BaPd6Si4 [#187]
functional: HSE
D(E) averaged from about 0.4 eV below to about 0.4 eV above E_F: 0.325 states/eV per atom

Ca3N [P63/mcm], neutral H interstitial, 24-atom cell
functional: HSE
D(E) averaged from about 0.4 eV below to about 0.4 eV above E_F: 0.362 states/eV per atom